Calculated properties

ordered Mg0.25Zn0.75S0.5Se0.5 [Pm, no. 6] was studied in PBEsol, where its mean distance from Se to its 4 nearest neighbours equals 2.469 Å. Br replacing O (Br_O) in GeNi2O4 [Fd-3m, no. 227] (1 of 16 replaced) was studied in PBEsol, where its substitution energy equals 3.95 eV. Ni replacing Al (Ni_Al) (site 3 of 3) in Al6Fe [Cmcm, no. 63] (1 of 24 replaced) was studied in HSE12, where its density of states within about 0.4 eV of the Fermi level equals 0.199 states/eV per atom. CaMgSb [I4/mmm, no. 139] was studied in r2SCAN, where its volume equals 26.7 Å³/atom. Sb replacing Si (Sb_Si) in gittinsite (CaO7Si2Zr) (1 of 6 replaced) was studied in PET-OMat-S (machine-learned potential), where its substitution energy equals 6.22 eV. Li substituting for Mg in MgHgSe2 [Pna21] (1 in 8) was studied in HSE06, where its calculated widest gap near the Fermi level equals 1.708 eV and its calculated gap between filled and empty levels equals 0.000 eV. The (0001) surface of Na3ScBr6 [P-31c] (6.5 Å film) was studied in PBEsol, where its ionization potential equals 6.42 eV. Ba3Cu4Sb4 [C2/m, no. 12] was studied in PET-MAD-S 1.6 (machine-learned potential), where its bulk modulus equals 50 GPa. Within PBEsol, Cd substituting for Pd (site 1 of 4) in CrPd9Ag2 [P4/mmm] (1 in 18) (remark: not the ground state) is found to have a density of states within about 0.4 eV of the Fermi level of 1.033 states/eV per atom, a spin polarisation near the Fermi level of 20.81 % and a largest spin moment on one atom of 2.886 μB. A (100) surface slab of MgN2Sn (thickness ≈ 9 Å, indexed as {10-10} in the underlying hexagonal cell, Pb substituted for the outermost Sn) was studied in PBEsol, where its electron affinity equals 4.66 eV. Bi2SnZn(110) [I-42d, no. 122] (9.1 Å thick film) was studied in PBEsol, where its density of states within about 0.2 eV of the Fermi level equals 0.124 states/eV per atom. La2Zn3Ge [Pmm2] was studied in r²SCAN+D3(BJ)-ATM+SOC, where its density of states within about 0.4 eV of the Fermi level equals 0.767 states/eV per atom. The (100) surface of GaSb [I-4m2] (8.2 Å film) was studied in vdW-DF3-opt2, where its density of states within about 0.2 eV of the Fermi level equals 0.431 states/eV per atom. Bi replacing Mg (Bi_Mg) in Mg2Pb3S5 [C2/m, no. 12] (1 of 6 replaced) was studied in PET-OMat-S (machine-learned potential), where its substitution energy equals 2.32 eV. Within r2SCAN, AlBa2Sn3Zn4 [C222, no. 21] is found to have a density of states within about 0.4 eV of the Fermi level of 0.272 states/eV per atom. Within r²SCAN+D3(BJ)-ATM, In3Al4P2As5 [Cm] is found to have a hole mass (harmonic mean over directions) of 0.256 m_e. Al replacing Ta (Al_Ta) in AlB2-type B2Ta [P6/mmm, no. 191] (with 25% aluminum) was studied in HISS, where its density of states within about 0.4 eV of the Fermi level equals 0.211 states/eV per atom. O4Ra2Zr(001) [I4/mmm, no. 139] (13.8 Å thick film) was studied in r2SCAN, where its ionization potential equals 3.55 eV. Hf2Ir2Co2ZnIn [P-4m2] was studied in PBEsol, where its volume equals 15.0 Å³/atom. Cl6CrCsV(11-20) [P312, no. 149] (12.4 Å thick film) was studied in PET-OMat-S (machine-learned potential), where its surface energy equals 0.20 J/m2. A (11-20) surface slab of CoFe3Ni (ca. 7 Å thick, outermost iron exchanged for aluminum) was studied in WC, where its density of states within about 0.2 eV of the Fermi level equals 0.987 states/eV per atom, its spin polarisation near the Fermi level equals -44.57 % and its largest spin moment on one atom equals 2.416 μB. W replacing Pb (W_Pb) in rutile O2Pb (1 of 8 replaced) was studied in HSE06, where its calculated gap between filled and empty levels equals 0.000 eV. MoNb3Ru(110) [Cmcm, no. 63] (8.7 Å thick film) was studied in PBEsol, where its calculated band gap equals 0.00 eV. Within rev-vdW-DF2, Ge replacing Sn (Ge_Sn) (8-fold site) in AgSn5Sr2 [I4mm, no. 107] (1 of 20 replaced) (remark: doubtful: it includes the strain energy of another functional's geometry) is found to have a substitution energy of 0.07 eV. Within PBEsol, MnFe5Sn2 [Amm2] is found to have a density of 8.970 g/cm³, a mean distance to the nearest neighbour of 2.499 Å, a lattice constant a of 4.244 Å, a lattice constant b of 5.369 Å, a lattice constant c of 9.286 Å and a mean distance from Mn to its 12 nearest neighbours of 2.643 Å. Ga2Hf2Ti [P4/mbm, no. 127] was studied in PBEsol, where its density of states within about 0.4 eV of the Fermi level equals 1.002 states/eV per atom, its spin polarisation near the Fermi level equals -1.21 % and its largest spin moment on one atom equals 0.490 μB. Within r²SCAN+SOC, Al replacing Zn (Al_Zn) in Ge4Ni3Y2Zn [P-4m2, no. 115] (1 of 4 replaced) (remark: doubtful: it includes the strain energy of another functional's geometry) is found to have a substitution energy of -0.27 eV. ScVB4 [P6/mmm] was studied in PET-OMAD-S (machine-learned potential), where its bulk modulus equals 216 GPa. Sn8Ge4PbSi3 [Pm] was studied in PBEsol, where its density of states within about 0.4 eV of the Fermi level equals 0.140 states/eV per atom and its energy of mixing from Sn2GeSi and Sn2GePb in the R-3m structure equals -4.402 meV/atom. Ir replacing Ta (Ir_Ta) in Ba2LaO6Ta [R-3, no. 148] (1 of 4 replaced) was studied in r2SCAN, where its calculated widest gap near the Fermi level equals 2.309 eV and its calculated gap between filled and empty levels equals 0.227 eV. Within HSE06, the (001) surface of SrLaAu3 [Cmcm] (4.6 Å film) is found to have a work function of 3.46 eV. Within PBEsol, AlCu12Ge3 [Im-3m, no. 229] is found to have a volume of 12.2 Å³/atom.